First-principles data

Formula & Symmetry & System & Functional & dNN(Pd–S) at q = +1 [Å] & Δr(Pd) from the lattice site, q = +1 [Å] & dNN(Pd–S) at q = 0 [Å] & Δr(Pd) from the lattice site, q = 0 [Å] & dNN(Pd–S) at q = -1 [Å] & Δr(Pd) from the lattice site, q = -1 [Å] \\
\hline
zinc-blende ZnS & F4̄3m, no. 216 & Pd_Zn defect & DD-RSH-CAM & 2.35 & 0.05 & 2.37 & 0.23 & 2.39 & 0.05 \\